First-principles data

Al2In2GaAs2Sb3 in Pm; PET-MAD-S 1.6 (machine-learned potential); arithmetic mean of the Voigt and Reuss shear moduli 27.23 GPa; aggregate Young's modulus Y (VRH) 69.64 GPa; highest phonon frequency at q = 0 for the cell used in the calculation 350.4 cm⁻¹; alloy formation enthalpy from the Cm parent compounds In4GaAs2Sb3 and Al4GaAs2Sb3 7.068 meV/atom; Poisson's ratio (Voigt–Reuss–Hill average) 0.279; Vickers hardness (empirical model) 4.111 GPa
Cu2Ni5Co in Pm; EAM (force field); arithmetic mean of the Voigt and Reuss shear moduli 77.87 GPa; aggregate Young's modulus Y (VRH) 201.5 GPa; highest phonon frequency at q = 0 for the cell used in the calculation 314.1 cm⁻¹; alloy formation enthalpy from the R-3m parent compounds Ni3Cu and Co3Cu 0.459 meV/atom
Pd2AsP3 in P1; PET-OMat-S (machine-learned potential); arithmetic mean of the Voigt and Reuss shear moduli 46.53 GPa; aggregate Young's modulus Y (VRH) 120.9 GPa; highest phonon frequency at q = 0 for the cell used in the calculation 419.2 cm⁻¹; alloy formation enthalpy from the C2/c parent compounds PdAs2 and PdP2 18.75 meV/atom; Poisson's ratio (Voigt–Reuss–Hill average) 0.299; polycrystalline longitudinal sound velocity 5.269 km s⁻¹
Pd16SbPI2 in I-4; MACE-MPA-0 (machine-learned potential); arithmetic mean of the Voigt and Reuss shear moduli 21.46 GPa; aggregate Young's modulus Y (VRH) 60.44 GPa; highest phonon frequency at q = 0 for the cell used in the calculation 300.8 cm⁻¹; alloy formation enthalpy from the P-4 parent compounds Pd8PI and Pd8SbI 1.967 meV/atom
Te4TiGeO12 in P-1; SevenNet-0 (machine-learned potential); arithmetic mean of the Voigt and Reuss shear moduli 14.63 GPa; aggregate Young's modulus Y (VRH) 36.07 GPa; highest phonon frequency at q = 0 for the cell used in the calculation 734.0 cm⁻¹; alloy formation enthalpy from the P21/c parent compounds Te2GeO6 and Te2TiO6 1.059 meV/atom; Poisson's ratio (Voigt–Reuss–Hill average) 0.232; polycrystalline longitudinal sound velocity 3.023 km s⁻¹
HfSiC2 in R3m; PET-OMAD-S (machine-learned potential) (remark: doubtful: the cell is unstable against strain in DFT); arithmetic mean of the Voigt and Reuss shear moduli 54.04 GPa; aggregate Young's modulus Y (VRH) 146.2 GPa; elastic constant C11 285.0 GPa; elastic constant C12 94.32 GPa; elastic constant C13 100.5 GPa; elastic constant C33 334.7 GPa
Ga2Te2S in Cc; PBE; arithmetic mean of the Voigt and Reuss shear moduli 13.51 GPa; aggregate Young's modulus Y (VRH) 34.41 GPa; highest phonon frequency at q = 0 for the cell used in the calculation 303.0 cm⁻¹; Poisson's ratio (Voigt–Reuss–Hill average) 0.274; polycrystalline longitudinal sound velocity 3.051 km s⁻¹; polycrystalline transverse sound velocity 1.702 km s⁻¹
ordered Ga0.8Al0.2Sb in R3m; PET-OMat-S+D3(BJ) (machine-learned potential); arithmetic mean of the Voigt and Reuss shear moduli 29.65 GPa; aggregate Young's modulus Y (VRH) 74.11 GPa; elastic constant C11 94.42 GPa; elastic constant C12 29.67 GPa; elastic constant C13 23.71 GPa; elastic constant C33 101.0 GPa
Co3Al2Fe in P-3m1; PET-OMat-S (machine-learned potential); arithmetic mean of the Voigt and Reuss shear moduli 99.80 GPa; aggregate Young's modulus Y (VRH) 252.9 GPa; highest phonon frequency at q = 0 for the cell used in the calculation 354.5 cm⁻¹; alloy formation enthalpy from the Pm-3m parent compounds CoFe and CoAl -4.036 meV/atom
SnAuIn3 in Cm; MACE-MPA-0 (machine-learned potential); arithmetic mean of the Voigt and Reuss shear moduli 7.61 GPa; aggregate Young's modulus Y (VRH) 21.40 GPa; Poisson's ratio (Voigt–Reuss–Hill average) 0.406; polycrystalline longitudinal sound velocity 2.368 km s⁻¹; polycrystalline transverse sound velocity 0.940 km s⁻¹; elastic-constant Debye temperature T_D 107.8 K
PdPtSi2 in Pmc2_1; PET-OMAD-S (machine-learned potential); arithmetic mean of the Voigt and Reuss shear moduli 59.72 GPa; aggregate Young's modulus Y (VRH) 160.4 GPa
N-melilite La2Si3N4O3; MACE-MPA-0 (machine-learned potential); arithmetic mean of the Voigt and Reuss shear moduli 81.36 GPa; aggregate Young's modulus Y (VRH) 208.4 GPa; elastic constant C11 285.5 GPa; elastic constant C12 110.4 GPa; elastic constant C13 100.7 GPa; elastic constant C33 236.2 GPa
MoSnV2O8 in Immm; PET-OMat-S (machine-learned potential); arithmetic mean of the Voigt and Reuss shear moduli 98.70 GPa; aggregate Young's modulus Y (VRH) 255.7 GPa; highest phonon frequency at q = 0 for the cell used in the calculation 743.2 cm⁻¹; alloy formation enthalpy from the Immm parent compounds V3MoO8 and Sn3MoO8 11.98 meV/atom; Poisson's ratio (Voigt–Reuss–Hill average) 0.295; polycrystalline longitudinal sound velocity 7.896 km s⁻¹
InGaSe2 in R3m; PET-OMAD-S+D3(BJ) (machine-learned potential); arithmetic mean of the Voigt and Reuss shear moduli 19.96 GPa; aggregate Young's modulus Y (VRH) 50.47 GPa; elastic constant C11 79.86 GPa; elastic constant C12 28.30 GPa; elastic constant C13 16.23 GPa; elastic constant C33 51.21 GPa
ordered LiTa0.5Nb0.5N2 in C2/m; MACE-MPA-0 (machine-learned potential); arithmetic mean of the Voigt and Reuss shear moduli 91.03 GPa; aggregate Young's modulus Y (VRH) 223.4 GPa; Poisson's ratio (Voigt–Reuss–Hill average) 0.227; polycrystalline longitudinal sound velocity 6.206 km s⁻¹; polycrystalline transverse sound velocity 3.687 km s⁻¹; elastic-constant Debye temperature T_D 552.4 K
Rh2NiTe4 in Cm; MACE-MPA-0 (machine-learned potential); arithmetic mean of the Voigt and Reuss shear moduli 30.49 GPa; aggregate Young's modulus Y (VRH) 81.29 GPa; highest phonon frequency at q = 0 for the cell used in the calculation 176.8 cm⁻¹; alloy formation enthalpy from the C2/m parent compounds Rh3Te4 and Ni3Te4 -1.086 meV/atom